Computed values

Formula & Space group & Method & Result & expt. \\
\hline
δ-YH2 & Fm-3m & r2SCAN & ρ 4.291 g/cm3; mean distance to the closest neighbouring atom 2.252 angstrom; unit-cell parameter a 5.201 angstrom; average bond length from Y to its 8 closest atoms 2.252 angstrom & density = 4.29 g/cm³ (fcc), a = 5.21 Å (β (fluorite), 300 K) \\
Ti2Ir2NiCuAl2 & P-4m2 & r2SCAN & ρ 9.940 g/cm3; mean distance to the closest neighbouring atom 2.607 angstrom; unit-cell parameter a 4.250 angstrom; lattice constant c 6.070 angstrom; avg. NN distance at the Ir site (8 neighbors) 2.611 angstrom & - \\
Zn3CdSSe2Te & Pm & r2SCAN & ρ 5.239 g/cm3; mean distance to the closest neighbouring atom 2.455 angstrom; unit-cell parameter a 7.126 angstrom; length of lattice vector b 4.114 angstrom; lattice constant c 7.183 angstrom; β (conventional cell) 109.5 degrees & - \\
RbLi2AsBr6 & R-3 & r2SCAN & ρ 3.329 g/cm3; mean distance to the closest neighbouring atom 2.751 angstrom; unit-cell parameter a 6.771 angstrom; lattice constant c 24.64 angstrom; avg. NN distance at the As site (6 neighbors) 2.663 angstrom & - \\
ordered AlAs0.5Sb0.5 & Pmm2 & r2SCAN & ρ 3.999 g/cm3; mean distance to the closest neighbouring atom 2.526 angstrom; unit-cell parameter a 4.192 angstrom; length of lattice vector b 12.63 angstrom; lattice constant c 5.896 angstrom; avg. NN distance at the Al site (4 neighbors) 2.569 angstrom & - \\
YbPdAg4 & F-43m & r2SCAN & ρ 10.37 g/cm3; mean distance to the closest neighbouring atom 2.871 angstrom; unit-cell parameter a 7.695 angstrom; avg. NN distance at the Ag site (6 neighbors) 2.720 angstrom & - \\
cubic perovskite LaAlO3 & - & r2SCAN & ρ 6.539 g/cm3; mean distance to the closest neighbouring atom 2.050 angstrom; average bond length from La to its 4 closest atoms 2.678 angstrom & LaAlO3 (perovskite, R-3c): density = 6.532 g/cm³ (from unit-cell volume) \\
SrZnGaGe2 & I-4m2 & PBEsol & ρ 5.870 g/cm3; mean distance to the closest neighbouring atom 2.732 angstrom; unit-cell parameter a 4.542 angstrom; lattice constant c 10.09 angstrom; avg. NN distance at the Zn site (8 neighbors) 2.903 angstrom & - \\
Y6NbS12 & R-3 & r2SCAN & ρ 3.764 g/cm3; mean distance to the closest neighbouring atom 2.591 angstrom; unit-cell parameter a 11.74 angstrom; lattice constant c 11.21 angstrom; first-shell ⟨d⟩ at the S site 2.694 angstrom & - \\
Ca2ZnGa3Al4 & P-4m2 & r2SCAN & ρ 3.894 g/cm3; mean distance to the closest neighbouring atom 2.683 angstrom; unit-cell parameter a 4.247 angstrom; lattice constant c 10.94 angstrom; avg. NN distance at the Ca site (16 neighbors) 3.357 angstrom & - \\
Ag3CeBi2 & P-3m1 & PBEsol & ρ 10.38 g/cm3; mean distance to the closest neighbouring atom 2.939 angstrom; unit-cell parameter a 4.720 angstrom; lattice constant c 7.314 angstrom; first-shell ⟨d⟩ at the Ag site 3.022 angstrom & - \\
RuNiZn2 & P4/mmm & r2SCAN & ρ 9.678 g/cm3; mean distance to the closest neighbouring atom 2.504 angstrom; unit-cell parameter a 2.910 angstrom; lattice constant c 5.888 angstrom; avg. NN distance at the Ru site (12 neighbors) 2.694 angstrom & - \\
ZrTiSn2C4 & P3m1 & r2SCAN & ρ 5.689 g/cm3; mean distance to the closest neighbouring atom 2.130 angstrom; unit-cell parameter a 3.531 angstrom; lattice constant c 11.48 angstrom; avg. NN distance at the Zr site (4 neighbors) 2.181 angstrom & - \\
CsTcF6 & Fm-3m & r2SCAN & ρ 2.462 g/cm3; mean distance to the closest neighbouring atom 2.017 angstrom; unit-cell parameter a 9.762 angstrom & - \\
K2CdO2 & I4/mmm & r2SCAN & ρ 3.470 g/cm3; mean distance to the closest neighbouring atom 2.251 angstrom; unit-cell parameter a 3.875 angstrom; lattice constant c 14.19 angstrom; avg. NN distance at the K site (5 neighbors) 2.759 angstrom & - \\
Sr2N2F & C2/c & r2SCAN & ρ 4.139 g/cm3; mean distance to the closest neighbouring atom 2.003 angstrom; unit-cell parameter a 13.46 angstrom; length of lattice vector b 4.251 angstrom; lattice constant c 6.549 angstrom; β (conventional cell) 107.9 degrees & - \\